Calculated properties

Task: estimate the r2SCAN with semicore states result for an O atom (bonded to 1 In and 2 Ga at 1.83 to 2.25 Å) in amorphous In-Ga-Zn oxide (In:Ga:Zn = 1:3:6) (defect-free, quenched sample 5) (remark: such values missed their lab check; a learned potential made the glass).
Answer: ¹⁷O quadrupole coupling C_Q (eQV_zz/h) 4.83 MHz

Task: estimate the harmonic transition-state theory on optB88-vdW//rev-vdW-DF2 result for Ru(acac)2(CO)2* → Ru(CH3C(O)CHC(CH2)O)(acac)(CO)2* + H* on Al-modified Ru(10-15) (Al coverage 5.9 nm⁻²) (1.69 nm² cell, acac: acetylacetonate) (remark: the same calculation in rev-vdW-DF2 missed its lab check on clean surfaces' barriers; may be too fast, as any rise to the separated fragments isn't counted).
Answer: lg(k_fwd/s⁻¹) at 200 °C 6.8, lg(k_fwd/s⁻¹) at 300 °C 7.8, lg(k_fwd/s⁻¹) at 400 °C 8.5 and reactive sticking coefficient at 300 °C (log10) 0.0

Q: What does PBEsol on r2SCAN geometries give for one impact of a neutral 5 eV Cl atom on Si(100)-2×1 fully covered by Cl-Si-Si-Cl dimers (θi = 0°, b = 1.91 Å from Si at −1.2 Å and 0.14 Å from Si at −2.5 Å relative to the top, T_slab = 0 K, at max force on the projectile) (remark: not checked against measurements; one trajectory, not a mean)?
A: The potential energy referenced to the undisturbed surface and a distant projectile is 1.53 eV.

Q: What does one-shot HSE06 on r2SCAN+rVV10 orbitals and geometries give for a substrate-free GeO2 film (tetragonal rutile, P42/mnm) with (001) orientation and 10 layers of cations (cell: 2×2, cell area: 78 Å², HF uptake: 4 per face per cell) (remark: not checked against measurements; sensitive to the arrangement of H; the k-mesh can miss a band edge)?
A: The two-surface average ionization energy (IE) is 8.69 eV, the electron affinity averaged over both surfaces is 4.69 eV and the theoretical energy gap (counting any surface states) is 3.99 eV.